Computed values

| compound | space group | case | functional | remark | result |
|---|---|---|---|---|---|
| Au1 Ba1 Mg2 | No. 160 | - | PET-OMAD-S (machine-learned potential) | - | atomic volume 29.0 Å3/atom |
| Ti2MoCu | Fm-3m | - | PBEsol | - | atomic volume 14.5 Å3/atom |
| MgCN2 (magnesium cyanamide) | No. 166 | Mn substitutional on Mg (Mn_Mg), 1 in every 8 substituted | r2SCAN+rVV10 | - | ΔE_sub 1.81 eV |
| Ca2Pd3Sb | P63/mmc | In substituting for Sb, 1 in 6 | PBEsol | - | N(E) within ~0.4 eV of EF 0.474 states/eV per atom |
| As1 Au2 Rb1 S4 | No. 23 | - | TPSS | doubtful | me* 0.70 mₑ |
| Al11 Sr3 | No. 71 | neutral Al monovacancy (V_Al) (5-fold site), calculated in a cell of 42 atoms | HSE06 | - | N(E) within ~0.4 eV of EF 0.340 states/eV per atom |
| MnP-type nickel monosilicide | - | (001) facet, 13.8 Å thick film | r2SCAN | - | average nearest-neighbor distance 2.263 Å; slab thickness between the outermost nuclei 12.60 Å; smallest interatomic separation 2.238 Å |
| MnCu4S5 | I-4 | (100) surface, 8.1 Å film | HSE06 | - | workfunction 6.11 eV |
| Mn1 S4 Sc3 | No. 221 | - | PBEsol | - | heat of formation -1.63 eV atom⁻¹ |
| ordered Hf0.5Ti1.5C | No. 194 | - | r2SCAN | - | unit-cell parameter a 3.073 Å; cell length c 20.02 Å |
| ordered Mg0.5Cd0.5S | No. 8 | (010) facet, 10.2 Å thick film | PET-MAD-S 1.6 (machine-learned potential) | - | E_surf 0.58 J/m² |
| B2 TiRu | - | Na substitutional on Ti (Na_Ti), 1 in every 16 substituted | PBEsol | - | N(E) within ~0.4 eV of EF 0.325 states/eV per atom |
| In1 N1 Ni3 | No. 221 | Sc substitutional on In (Sc_In), 1 in every 8 substituted | HSE06 | - | ΔE_sub -0.93 eV |
| SrAl2H2 | P-3m1 | - | vdW-DF-C09 | - | N(E) within ~0.2 eV of EF 0.056 states/eV per atom |
| Ir9 Sc1 Ti2 | No. 123 | Ag substitutional on Ir (Ag_Ir) (site 1 of 4), 11.1% Ag substitution | rSCAN | - | N(E) within ~0.4 eV of EF 0.742 states/eV per atom |
| Ga3 Ru1 Y1 | No. 221 | Pb substitutional on Ga (Pb_Ga) (14-fold site), 1 in every 18 substituted | r2SCAN+rVV10 | - | N(E) within ~0.4 eV of EF 0.368 states/eV per atom |